Compound	Case	Functional	Remark	Initial-state average ICOHP of the back bonds to N left unbroken, for surface Ga that gains 2 added O neighbors [eV]	Average Ga-N back-bond ICOHP after surface modification (unbroken bonds, surface Ga with 2 added O) [eV]
initially bare GaN(10-10), after replacing 2 N by 3 O at 1.0 places per nm²	0.99 nm² slab cell	r2SCAN+rVV10	from a provisional projection	-5.74	-5.31